DFT results

At the PBEsol + Boltzmann transport with a constant relaxation time level, Cu3SbSe4 (I-42m) (r2SCAN structure) (remark: the same calculation in r2SCAN missed its lab check on Hall coefficients for a constant mean free path) shows an ordinary low-field Hall coefficient R_H for B ∥ a at 295 K (negative for electrons) of 7.07 ×10⁻¹⁰ m³/C, an ordinary Hall coefficient R_0 in the low-field limit (T = 295 K, H ∥ c, negative for electrons) of -2.36 ×10⁻¹⁰ m³/C and an ordinary R_H at 295 K (low-field limit, directional average, negative if electron-like) of 3.93 ×10⁻¹⁰ m³/C. At the HSE06 + Boltzmann transport with a constant relaxation time level, PtHg2 (P4/mmm) (r2SCAN structure) (remark: the same calculation in r2SCAN missed its lab check on Hall coefficients for a constant mean free path; the lattice has imaginary phonons at 295 K in one or more functionals; the mean Hall coefficient's sign depends on the scattering that is assumed) shows an ordinary low-field Hall coefficient R_H for B ∥ a at 295 K (negative for electrons) of -0.415 ×10⁻¹⁰ m³/C, an ordinary Hall coefficient R_0 in the low-field limit (T = 295 K, H ∥ c, negative for electrons) of 0.364 ×10⁻¹⁰ m³/C and an ordinary R_H at 295 K (low-field limit, directional average, negative if electron-like) of -0.155 ×10⁻¹⁰ m³/C. At the HSE06 + Boltzmann transport with a constant relaxation time level, Zr2PbC MAX phase (r2SCAN structure) (remark: the same calculation in r2SCAN missed its lab check on Hall coefficients for a constant mean free path; so anisotropic that a polycrystal's value can lie far from the mean) shows an ordinary low-field Hall coefficient R_H for B ∥ a at 295 K (negative for electrons) of -5.63 ×10⁻¹⁰ m³/C, an ordinary Hall coefficient R_0 in the low-field limit (T = 295 K, H ∥ c, negative for electrons) of -1.65 ×10⁻¹⁰ m³/C and an ordinary R_H at 295 K (low-field limit, directional average, negative if electron-like) of -4.30 ×10⁻¹⁰ m³/C. According to r2SCAN + SOC + Boltzmann transport with a constant mean free path, LaRhSn (P-62m) (r2SCAN structure) (remark: the same calculation in r2SCAN missed its lab check) has an ordinary low-field Hall coefficient R_H for B ∥ a at 295 K (negative for electrons) of -0.291 ×10⁻¹⁰ m³/C, an ordinary Hall coefficient R_0 in the low-field limit (T = 295 K, H ∥ c, negative for electrons) of 5.05 ×10⁻¹⁰ m³/C and an ordinary R_H at 295 K (low-field limit, directional average, negative if electron-like) of 1.49 ×10⁻¹⁰ m³/C.